Crystal  Symmetry  Case  Method  Remark  Result
Sb2SSeTe  R3m, #160  +1.5% biaxial strain in the (0001) plane  PBE+D3(BJ)  -  strain normal to the (0001) plane -1.632 %
LiBiCr4O8  Imm2  -  DFT (PBEsol)  -  volume 11.1 Å³/atom
Ga$_2$Al$_2$SiO$_8$  #12  -  DFT (r2SCAN)  -  static permittivity 9.7
Zr$_2$Al  #140  -  DFT (PBEsol)  -  volume 20.4 Å³/atom
TiCuAl2  Imm2  +4.5% uniaxial strain along [010]  DFT (PBE)  doubtful  uniaxial stress, positive in tension 7.465 GPa
CsAuF$_2$  #166  cell parameters taken from CsAgF$_2$  r²SCAN+D3(BJ)  -  calculated smallest direct gap 0.775 eV
PbO  -  nanosheet, in-plane ε$_{xx}$ = ε$_{yy}$ = +1.5%  WC  -  electron affinity 2.14 eV
InCuO  #67  6 GPa  DFT (PBEsol)  -  volume 14.5 Å³/atom